[r2SCAN] LaNi2SbC [Cmcm]: Debye temperature Θ_D from the average sound velocity = 326.1 K
[PET-OMAD-S (machine-learned potential)] Zn2Si2As3P [C2, monoclinic]: Debye temperature Θ_D from the average sound velocity = 384.1 K
[PBEsol] TiV2Si6 [C222, orthorhombic]: Debye temperature Θ_D from the average sound velocity = 796.5 K
[PET-MAD-S 1.6 (machine-learned potential)] Sn5CdTe5Se [Cm, monoclinic]: Debye temperature Θ_D from the average sound velocity = 139.8 K
[MACE-MPA-0 (machine-learned potential)] La2Yb2Se5S [Cm] (remark: doubtful: it relaxed to a cell whose proportions differ from the given one's by over 8%): Debye temperature Θ_D from the average sound velocity = 178.3 K
[HSE06] Be2Si2AsP3 [C2, monoclinic]: Debye temperature Θ_D from the average sound velocity = 638.6 K
[PBEsol] CdZn4S2Te3 [Cm]: Debye temperature Θ_D from the average sound velocity = 241.2 K
[PBEsol] Ba2SrTaO6 [C2/m, monoclinic]: Debye temperature Θ_D from the average sound velocity = 306.9 K
[PBEsol] Y3C [Immm, orthorhombic] (remark: doubtful: it relaxed to a cell whose proportions differ from the given one's by over 8%): Debye temperature Θ_D from the average sound velocity = 316.2 K
[r2SCAN] Hf2Zr2C [C2/m]: Debye temperature Θ_D from the average sound velocity = 324.8 K
[PET-MAD-S 1.6 (machine-learned potential)] NbZrTi2As2 [Cmcm, orthorhombic]: Debye temperature Θ_D from the average sound velocity = 383.2 K
[PET-OMAD-S (machine-learned potential)] Y2SeSTe [Imm2, orthorhombic]: Debye temperature Θ_D from the average sound velocity = 242.5 K
[PBEsol] HfV2P [Cmcm]: Debye temperature Θ_D from the average sound velocity = 486.3 K
[PBEsol] Sc2Pt4AlSi [Amm2, orthorhombic]: Debye temperature Θ_D from the average sound velocity = 317.6 K
[r2SCAN] Al7P4As3 [R3]: Debye temperature Θ_D from the average sound velocity = 484.2 K
[EAM (force field)] Ni4ZrTi3 [I4/mmm, tetragonal] (remark: doubtful): Debye temperature Θ_D from the average sound velocity = 360.4 K
[PET-OMAD-S+D3(BJ) (machine-learned potential)] CdHg5Se6 [P31m, trigonal]: Debye temperature Θ_D from the average sound velocity = 129.8 K
[PBEsol] NaLiO2 [P6_3/mmc, hexagonal]: Debye temperature Θ_D from the average sound velocity = 610.2 K
[r2SCAN] Y6P2As3Sb [C2/m, monoclinic]: Debye temperature Θ_D from the average sound velocity = 364.6 K
[MACE-MPA-0 (machine-learned potential)] V4FeS4 [I4/m, tetragonal]: Debye temperature Θ_D from the average sound velocity = 419.2 K
[r2SCAN] K2Sr2STe2 [Immm, orthorhombic]: Debye temperature Θ_D from the average sound velocity = 167.9 K
[PBEsol] HgZnS2 [Pmn2_1, orthorhombic]: Debye temperature Θ_D from the average sound velocity = 232.1 K
[PET-OMAD-S+D3(BJ) (machine-learned potential)] Sc2Sb2S3Te3 [Pm, monoclinic]: Debye temperature Θ_D from the average sound velocity = 231.4 K
[MACE-MPA-0 (machine-learned potential)] MgCdCoAs2O8 [P1, triclinic]: Debye temperature Θ_D from the average sound velocity = 360.8 K
[r2SCAN] Sc2FeSiGe [C2/m, monoclinic]: Debye temperature Θ_D from the average sound velocity = 515.5 K
[PBEsol] Ti2TaAl3 [Cmmm]: Debye temperature Θ_D from the average sound velocity = 462.6 K
[r2SCAN] KScSeS [C2/m, monoclinic]: Debye temperature Θ_D from the average sound velocity = 350.2 K
[SevenNet-0 (machine-learned potential)] AlNbO4 [C2/c, monoclinic]: Debye temperature Θ_D from the average sound velocity = 658.4 K
[MACE-MPA-0 (machine-learned potential)] Mg3Zn5S3O2SeTe2 [Pmm2]: Debye temperature Θ_D from the average sound velocity = 249.1 K
[SevenNet-0 (machine-learned potential)] Co5NiIn2 [I4/mmm]: Debye temperature Θ_D from the average sound velocity = 314.4 K
[PBEsol] Ru4Ni [Immm, orthorhombic]: Debye temperature Θ_D from the average sound velocity = 543.3 K
[PET-MAD-S 1.6+D3(BJ) (machine-learned potential)] Ba6MoWO12 [R-3, rhombohedral]: Debye temperature Θ_D from the average sound velocity = 259.1 K